At the LAK ΔSCF on r²SCAN geometries level, an O atom (neighbours Ga at 1.79 Å (which has 3 O), In at 2.14 Å (5 O), In at 2.25 Å (6 O); 1.99 Å from the defect) at an O vacancy (charge +2; the missing O was bonded to 1 In and 2 Ga; nearest metals Ga at 2.2 Å, In at 2.5 Å, Ga at 2.7 Å, Ga at 3.2 Å and In at 3.7 Å) in InGaZnO4 (amorphous, quench rate = 3 K/ps) (remark: not checked against measurements; a learned potential made the glass; includes a lasting rearrangement of the glass; without the cell's charged background, about 0.2 eV higher per unit of positive charge) shows an O 1s XPS binding energy shift vs. the mean over O atoms in the defect-free film of 0.45 eV.